DFT results

PBEsol (partly with r2SCAN force constants) + T-matrix run on α-gallium oxide [R-3c, No. 167], O vacancy, charge +2 (remark: not checked against measurements; the defect's scattering is probably a little low; a charged defect's resonance can depend on the cell's size; the change in the bonds probably reaches beyond the atoms calculated; a lower structure may have been missed; this charge state may not be the stable one) finished: lowest resonance frequency in phonon scattering from the phase shifts, including broad resonances = 3.3 THz
PBEsol (partly with r2SCAN force constants) + T-matrix run on BN [F-43m], As on B's site, charge +1, 1 unpaired electron (remark: not checked against measurements; the defect's scattering is probably a little low; a charged defect's resonance can depend on the cell's size; leaves out scattering by the defect's spin or reorientation; from a small supercell, whose images affect the defect strongly) finished: lowest resonance frequency in phonon scattering from the phase shifts, including broad resonances = 7.5 THz
HSE06 (partly with r2SCAN force constants) + T-matrix run on ZnInGaO4 [R3m], Sb on Ga's site, ordered model, charge +2 (remark: not checked against measurements; the defect's scattering is probably a little low; a charged defect's resonance can depend on the cell's size; the real, disordered material conducts heat much less well) finished: lowest resonance frequency in phonon scattering from the phase shifts, including broad resonances = 4.1 THz
r2SCAN + T-matrix run on cubic BAs [F-43m], interstitial Si, charge +2 (remark: not checked against measurements) finished: lowest resonance frequency in phonon scattering from the phase shifts, including broad resonances = 5.1 THz